First-principles data

Within r²SCAN+rVV10, the reaction Ti(NMe2)4 → Ti(NMe2)3* + NMe2* (dissociative adsorption) on bare InP(110) (1.47 nm² cell) is found to have a length of the newly formed Ti-P bond in the product of 2.56 Å and a length of the newly formed N-In bond in the product of 2.10 Å.